{"formula": "MgTi2O4 spinel", "sg": "Fd-3m", "case": "-3.6% biaxial strain in the (111) plane", "xc": "PET-OMat-S (machine-learned potential)", "volume [Å^3/atom]": 10.7}
{"formula": "CaSe2", "sg": "Pna21", "xc": "mBJ", "calculated VBM–CBM gap [eV]": 2.02}
{"formula": "ordered Mg0.5Cd0.5S", "sg": "P3m1", "xc": "G0W0+BSE", "n_BSE(589 nm)": 2.312}
{"formula": "VCo2Al", "sg": "P4/mmm", "xc": "PBEsol+DMFT", "largest local d moment surviving at long times in the paramagnet [μ_B]": 0.602, "largest instantaneous d-shell moment m_inst [μ_B]": 1.938, "quasi-particle mass in units of the bare band mass": 1.843}
{"formula": "ScCoC", "sg": "P4_2/mmc", "case": "no spin", "xc": "WC", "remark": "doubtful: it includes the strain energy of another functional's geometry", "E − E(FM start) [meV per Co atom]": 3.06}
{"formula": "HfTa2TiO8", "sg": "P2/m", "xc": "SCAN", "N(E) within ~0.4 eV of EF [states/eV per atom]": 0.287, "spin polarization near EF [%]": 69.86, "largest local magnetic moment (spin contribution) [μ_B]": 0.949}
{"formula": "Ti4FeRh", "sg": "P4/mmm", "xc": "MS-PBEl", "N(E) within ~0.2 eV of EF [states/eV per atom]": 0.777}
{"formula": "CrReO6", "sg": "P4/mmm", "xc": "GGA-PBEsol", "formation energy per atom [eV per atom]": -1.51}